With LAK, we obtain for L12 GaPt$_{3}$ (after r2SCAN structural relaxation) (remark: the lattice has imaginary phonons at 295 K in one or more functionals) an average Fermi velocity of 4.03 ×10⁵ m/s.
Calculations on a single Cu impurity atom in fluorosilicate glass (FSG) (SiOF) with 7% F (charge q = +2, E$_{F}$ − E$_{VBM}$ = E$_{g}$/2, mean of the per-cell minimum-energy sites) with PBEsol on r²SCAN geometries (remark: not checked against measurements; the glass is a bond-switching model) yield an E$_{sol}$ vs. bulk Cu of 5.45 eV and an E$_{sol}$ (ref. free Cu atom) of 1.37 eV.
Calculations on the reaction GeH3* + H* → GeH2* + H2(g) (elimination from an adsorbed fragment; the group's H leaves with the other site's H) at the two atoms of one dimer (Ge-GeH3 and Ge-H) on H-terminated Ge(001)-(2×1) except at the reaction site (2.56 nm² supercell) with RPBE//r²SCAN+rVV10 (remark: not checked against measurements; a lower path may exist; may be too high, as the path was followed without spin) yield a forward activation energy of 1.73 eV.
With rev-vdW-DF2, we obtain for Mo((CH3)3CN)2(CH3NCH2)(N(CH3)2) adsorbed on Si-terminated hexagonal MoSi2(10-11) a net QTAIM charge on the adsorbate of -1.85 e, a ΔΦ$_{ads}$ at an area of 1.78 nm² per adsorbate of -1.42 eV and a highest adsorbate normal-mode frequency (harmonic approximation) of 3089 cm-1.
With HSE06, we obtain for calcium- and vanadium-codoped wurtzite AlN, with 33.3% and 16.7% of cation sites occupied, respectively (fully relaxed, single Al$_{24}$Ca$_{16}$V$_{8}$N$_{48}$ SQS) (remark: the same calculation in r2SCAN+rVV10 missed its lab check) an ε$_{∞}$,⊥ of 5.16 and an ε∞ (E ∥ c) of 5.01.
Calculations on a Zn atom (bonded to 3 O and 1 H; to 4 O without the defect; 1.71 Å from the defect) at an O vacancy holding one H (charge +1; as H on metal; the missing O was bonded to 1 In, 1 Ga and 2 Zn; nearest metals Ga at 1.9 Å, Zn at 2.1 Å, Zn at 2.5 Å, In at 2.6 Å and Ga at 3.5 Å) in amorphous phase of InGaZnO$_{4}$ (3 K/ps quench) with r2SCAN (remark: not checked against measurements; a learned potential made the glass; without the cell's charged background, about 0.2 eV higher per unit of positive charge; with the core hole its sign may differ) yield a Zn 1s binding energy shift in the initial-state approximation, relative to the Zn mean in the pristine film of 0.44 eV and a Zn 1s binding energy shift without final-state effects, relative to the same atom in the absence of the defect of 0.46 eV.
Calculations on the reaction CH2NH* → CHNH* + H* on Si-terminated NiSi2(111) with RPBE//rev-vdW-DF2 yield an activation energy (E$_{a}$) relative to the adsorbed reactant state of 0.97 eV and a TS energy vs. gas-phase reactant of 0.17 eV.
Calculations on a Cr interstitial in beta-N$_{4}$Si$_{3}$ with HSE06 yield a Cr–N nearest-neighbour bond length for charge +2 of 2.32 Å, a Cr–N nearest-neighbour bond length for charge +1 of 2.34 Å, a Cr–N nearest-neighbour bond length for charge -1 of 2.34 Å and a Cr–N nearest-neighbour bond length for charge -3 of 2.06 Å.